Calculated properties

Compound & Space group & System & Functional & Remark & Result \\
\hline
hydroxylated monoclinic HfO₂ (1̄11) facet with 2.3 terminal OH and 2.3 μ-OH groups per nm² & - & C atom (bonded to 2 H, C and Si) of intact adsorbed (3-aminopropyl)triethoxysilane, at a coverage of 0.76/nm² & r²SCAN ΔSCF on r²SCAN+rVV10 geometries & not checked against measurements; partly dissociated, with a bond stretched by over 18%; a bond of the surface opens & core-level C 1s binding-energy shift (relative to C bonded to 2 H, C and Si in gaseous APTES) -0.74 eV; initial-state part of the C 1s shift (relative to C bonded to 2 H, C and Si in gaseous APTES) 0.37 eV; final-state (screening) part of the C 1s shift (relative to C bonded to 2 H, C and Si in gaseous APTES) -1.11 eV \\
SiO₂(0001) (α-quartz, 9.7 geminal SiOH/nm²) & - & etch step (*O)2SiF2 + CH3F(g) → (*O)SiF3 + *OCH3 (CH3F breaking the Si-O back bond), computational cell spanning 1.44 nm² in the surface plane & transition-state theory on HSE06-D3(BJ)//r²SCAN+rVV10 & r2SCAN+rVV10 missed its lab check on barriers & log10 of the rate of crossing the barrier in s⁻¹ (from the gas at 1 Torr, per free site, 25 °C) -51.6; log10 of the rate of crossing the barrier in s⁻¹ (from the gas at 1 Torr, per free site, 250 °C) -28.9; log10 of the rate of crossing the barrier in s⁻¹ (from the gas at 1 Torr, per free site, 600 °C) -16.6; log10 of the rate constant of crossing the barrier in s⁻¹ (from the adsorbed state, 25 °C) -48.1; log10 of the rate constant of crossing the barrier in s⁻¹ (from the adsorbed state, 250 °C) -23.0; log10 of the rate constant of crossing the barrier in s⁻¹ (from the adsorbed state, 600 °C) -9.6 \\
uncovered (110) face of tungsten & - & surface W atom (bonded to 10 W, and to C of the adsorbate; 0.1 Å above the adsorbate-free surface's top heavy atom; one of 4 alike) beside reacted tricarbonyl(1,3-cyclohexadiene)ruthenium (split into C8H8O2Ru (on W) and CO (on W)), at a coverage of 0.88/nm² & RPBE ΔSCF on r²SCAN+rVV10 geometries & its lab check passed, but had no case like this; other products may be lower & core-level W 4f7/2 binding energy (from the Fermi level, calibrated to one measured line) 31.19 eV; core-level W 4f7/2 binding-energy shift (relative to the substrate's own line) -0.20 eV \\
fluorinated α-Al2O3(0001), with 15.3 F per nm² & - & reaction Al* + 3 F* + Ga(NMe2)3(g) → Al vacancy + AlF2(NMe2)(g) + GaF(NMe2)2(g) at a top Al atom (originally bonded to 3 O and 3 F), 1.37 nm² cell & rev-vdW-DF2//r²SCAN+rVV10 & r2SCAN+rVV10 missed its lab check on which materials etch & overall reaction energy per atom removed 4.16 eV \\
oxidation of the Si–Si bond in the silicon cluster model SiH₂F-SiH₃ by HO₂⁻ in aqueous solution & - & 3 more waters included explicitly, 1 mol dm⁻³ etchant, oxidation proceeds stepwise & ωB97M-V/SMD//B3LYP-D4 & this method missed its lab check & electronic energy of the reactant complex relative to the separated reactants -25.2 kJ/mol; electronic energy of the first intermediate relative to the separated reactants (adduct) -48.0 kJ/mol; electronic energy of the second transition state relative to the separated reactants (Si-O forms and Si-O breaks) -39.1 kJ/mol; electronic energy of the second intermediate relative to the separated reactants (adduct) -92.7 kJ/mol; electronic energy of the third transition state relative to the separated reactants (Si-O forms, Si-Si breaks and O-O breaks) -54.3 kJ/mol; electronic energy of the product complex relative to the separated reactants -630.4 kJ/mol \\
hexagonal Al₅W & P6₃22 & W_Al–Al_i defect pair, most stable of the geometries considered & RPBE + dilute-defect thermodynamics with r²SCAN vibrations & not checked against measurements & log10 of the equilibrium concentration per lattice site at 400 °C (stoichiometric crystal) -38.0; log10 of the equilibrium concentration per lattice site at 400 °C (0.2 at.% excess Al) -43.7; log10 of the equilibrium concentration per lattice site at 400 °C (0.2 at.% excess W) -31.0 \\
amorphous Ga-Zn mixed oxide with a molar Ga-to-Zn ratio of 5:1 & - & O atom (bonded to 3 Ga; 3.75 Å from the defect) at interstitial H (charge -1; as a hydroxyl; nearest metals Ga at 2.3 Å, Zn at 2.4 Å, Ga at 2.5 Å, Ga at 2.6 Å and Ga at 2.7 Å) & HSE06 on r²SCAN geometries & such values missed their lab check; a learned potential made the glass; metals trap two of the electrons, and in HSE06 such forms are almost never as stable as charge +1; includes a lasting rearrangement of the glass & quadrupole coupling C_Q of ¹⁷O 6.75 MHz \\
the reaction SiHI* → SiI* + H* on Si-terminated hexagonal MoSi2(10-11) & - & - & harmonic transition-state theory on rev-vdW-DF2 & this method missed its lab check on barriers; the surface itself rearranges; no saddle was found on the path & log10 of the forward rate constant in s⁻¹ (200 °C) 12.2; log10 of the forward rate constant in s⁻¹ (300 °C) 12.5; log10 of the forward rate constant in s⁻¹ (400 °C) 12.6 \\
gas-phase reaction SiH3Et → SiH3 + Et & - & - & a collision-limit estimate on CCSD(T)//PBE0-D3(BJ) & not checked against measurements & log10 of an upper bound on the high-pressure rate constant in s⁻¹ (200 °C) -19.6; log10 of an upper bound on the high-pressure rate constant in s⁻¹ (300 °C) -12.9; log10 of an upper bound on the high-pressure rate constant in s⁻¹ (400 °C) -8.2 \\
amorphous In-Zn mixed oxide with a molar In-to-Zn ratio of 5:1 & - & O atom (bonded to 3 In and 1 Zn at 2.12 to 2.29 Å), non-defective cell, melt-quench realization 2 & r²SCAN & such values missed their lab check; a learned potential made the glass; the sign means little, as η is near 1 & quadrupole coupling C_Q of ¹⁷O -3.77 MHz; field-gradient asymmetry η 0.93 \\
bare Cu(111) & - & reaction 2 CH3S* → (CH3S)2 at a full inhibitor layer of methanethiol (bound by MeSH → CH3S* + ½ H2; 6.1 per nm²), 1.48 nm² cell & optB88-vdW//r²SCAN+rVV10 & r2SCAN+rVV10 missed its lab check on layers' densities and losses & activation barrier 1.49 eV; reaction energy (to the adsorbed products) 1.46 eV; reaction energy (to the separated products) 2.28 eV; desorption energy of the gaseous product 0.83 eV \\
Ge(SiH₃)(OH)₂-SiH₃ + HO₂⁻ reaction in aqueous solution (Ge–Si bond oxidation, SiGe cluster model) & - & microsolvated by 3 additional H2O, etchant at 1 M, multistep oxidative route, not the lowest identified & PBE0-D3(BJ)/SMD//B3LYP-D4 & this method missed its lab check; ωB97M-V's barriers for Ge and SiGe are far above those from measured etch rates & Gibbs energy barrier at 25 °C (largest rise from the reactants or any minimum reached first) 22.7 kJ/mol \\
gas-phase DEA reaction C₂F₅ + e⁻ → CF₃CF⁻ + F & - & parent molecule: pentafluoroethyl radical & PBE0-D3(BJ)//ωB97X-D3(BJ) & not checked against measurements & thermochemical threshold energy at 0 K 3.07 eV \\
amorphous Si₃N₄, surface groups: 4.3 NH₂/nm² + 4.3 NH/nm² & - & 1-hexyne adsorbed, cell footprint 1.16 nm² & transition-state theory on ωB97M-V//r²SCAN+rVV10 & not checked against measurements; one patch of a glass that a learned potential made; the slab has a lower form & Arrhenius activation energy of molecular desorption (250 °C) 0.73 eV; log10 of the rate constant of molecular desorption in s⁻¹ (150 °C) 8.5; log10 of the rate constant of molecular desorption in s⁻¹ (250 °C) 10.2; log10 of the rate constant of molecular desorption in s⁻¹ (350 °C) 11.3; log10 of the rate constant of molecular desorption in s⁻¹ (450 °C) 12.1 \\
CHNH* on Si-terminated NiSi₂(111) & - & - & rev-vdW-DF2 & - & net Bader charge on the adsorbate -1.36 e; work function change on adsorption (one adsorbate per 1.15 nm²) -0.37 eV; highest harmonic wavenumber of the adsorbate 3411 cm-1 \\
the gas-phase protolysis Ru(C2H5)Cp(CO)2 + HI → Ru(C2H5)I(CO)2 + CpH & - & - & ωB97M-V//ωB97X-D3(BJ) & this method missed its lab check on transition metals' reaction enthalpies & reaction enthalpy at 298 K 82.8 kJ/mol; Gibbs energy of reaction at 100 °C and 1 bar 68.2 kJ/mol; Gibbs energy of reaction at 200 °C and 1 bar 64.4 kJ/mol; Gibbs energy of reaction at 300 °C and 1 bar 60.7 kJ/mol; Gibbs energy of reaction at 400 °C and 1 bar 57.1 kJ/mol \\
freestanding Hf₀.₅Zr₀.₅O₂ membrane with (001) faces and 6 cation layers, derived from the monoclinic P21/c polymorph & - & Hf/Zr in alternate layers, double-sided adsorption, 1 HF per side, cell area 27 Å² & r²SCAN+rVV10 & not checked against measurements; sensitive to the arrangement of H & effective coordination number in cation layer 1 (counted from the face with the higher vacuum level) 6.2; effective coordination number in cation layer 2 (counted from the face with the higher vacuum level) 6.6; effective coordination number in cation layer 3 (counted from the face with the higher vacuum level) 6.7; effective coordination number in cation layer 4 (counted from the face with the higher vacuum level) 6.7; effective coordination number in cation layer 5 (counted from the face with the higher vacuum level) 6.6; effective coordination number in cation layer 6 (counted from the face with the higher vacuum level) 6.1 \\
gaseous InMe(SH) & - & name: methyl(sulfanyl)indium & ωB97M-V//ωB97X-D3(BJ) & - & In 5p share of the orbital emptied by vertical ionization 30 %; In 5s share of the orbital emptied by vertical ionization 30 %; S 3p share of the orbital emptied by vertical ionization 15 %; C 2p share of the orbital emptied by vertical ionization 14 %; share of the orbital emptied by vertical ionization that lies outside the free atoms' occupied shells 7 %; root-mean-square radius of the orbital emptied by vertical ionization 2.1 Å \\
clean (110) facet of Mo & - & reaction MoO2Cl2 → MoO2Cl* + Cl* at a full inhibitor layer of trimethoxy(phenyl)silane (bound by SiPh(OMe)3 → SiC9H13O3* + ½ H2; 1.3 per nm²), at a gas pressure of 10 Pa, in a 1.54 nm² simulation cell & transition-state theory on r²SCAN+rVV10 & not checked against measurements; an unconfirmed saddle; with estimated vibrations & Arrhenius activation energy of the reaction from the adsorbed state (400 °C) 0.27 eV; log10 of the prefactor of the reaction from the adsorbed state in s⁻¹ (400 °C) 13.2; log10 of the rate constant of the reaction from the adsorbed state in s⁻¹ (400 °C) 11.2; log10 of the reverse rate constant in s⁻¹ (400 °C) 8.0; log10 of the forward rate per site in s⁻¹, ignoring the reverse reaction (400 °C) 4.2 \\
an isolated pair of neutral Zr and Lu atoms & - & lowest electronic state found, head-on collision, by centre-of-mass energy & scalar-relativistic ωB97M-V & not checked against measurements & distance of closest approach (at 1 eV) 2.028 Å; distance of closest approach (at 3 eV) 1.888 Å; distance of closest approach (at 10 eV) 1.670 Å; distance of closest approach (at 30 eV) 1.439 Å; distance of closest approach (at 100 eV) 1.166 Å; distance of closest approach (at 300 eV) 0.931 Å \\
gaseous SiOI & - & name: iodooxosilicon & ωB97M-V//ωB97X-D3(BJ) & - & I 5p share of the orbital emptied by vertical ionization 31 %; Si 3s share of the orbital emptied by vertical ionization 28 %; O 2p share of the orbital emptied by vertical ionization 20 %; Si 3p share of the orbital emptied by vertical ionization 17 %; share of the orbital emptied by vertical ionization that lies outside the free atoms' occupied shells 4 %; root-mean-square radius of the orbital emptied by vertical ionization 2.0 Å \\
the gas-phase dissociative ionization e⁻ + FeCpCl(CO) → FeCl(CO)⁺ + Cp + 2 e⁻ & - & - & ωB97M-V//ωB97X-D3(BJ) & not checked against measurements; a ground state's spin is unsure & thermochemical threshold energy at 0 K 10.60 eV \\
rhombohedral YOF & - & Si substituting for O & HSE06 & the host's gap may be too narrow & transition level above valence band (-1/-2) 4.91 eV; transition level below conduction band (-1/-2) 1.72 eV \\
product complex for the gas-phase abstraction reaction WOCl₄ + CH₃ → WOCl₃ + CH₃Cl & - & S = 1/2 & PW6B95-D3(BJ)//ωB97X-D3(BJ) & not checked against measurements; strong spin-orbit coupling is left out & enthalpy at 298 K relative to the separated reactants -119.1 kJ/mol \\